First-principles data

## a-InGaZnO (In:Ga:Zn = 3:2:1), O atom (bonded to 2 In and 2 Ga; 2.51 Å from the defect) at an O vacancy (charge +2; the missing O was bonded to 1 In, 2 Ga and 1 Zn; nearest metals In at 2.3 Å, Zn at 2.4 Å, Ga at 2.6 Å, Ga at 2.7 Å and Ga at 3.1 Å)
r²SCAN results
remark: such values missed their lab check; a learned potential made the glass
¹⁷O QCC (C_Q): -1.69 MHz
asymmetry parameter of the nuclear quadrupole interaction: 0.39